DFT results

formula, space group, method, K root mean square displacement (1D RMSD) at 0 K [Å], Zr root mean square displacement (1D RMSD) at 0 K [Å], Te root mean square displacement (1D RMSD) at 0 K [Å]
potassium zirconium telluride K4ZrTe4, "P4_2/nmc, no. 137", r²SCAN+rVV10, 0.072, 0.043, 0.051